First-principles data

## Ru2P2SeS (space group P21)
OFR2 results
remark: doubtful: it includes the strain energy of another functional's geometry
E − E(P-1 order, 36% unlike pairs): 3.108 meV per atom